[Boltzmann equation in r2SCAN, with Ba's mass set to 87.6] ordered Ba0.25Sr0.75Cu2O4 (space group Cmmm, No. 65), temperature: 300, mass of: Ba, mass: 87.6: four-phonon scattering fraction for heat-carrying modes at 300 K from the Boltzmann transport equation with r2SCAN and an altered atomic mass for one element = 11 %, mean free path above which phonons carry half of the heat at 300 K (Boltzmann transport equation, r²SCAN, altered mass for one element) = 15.6 nm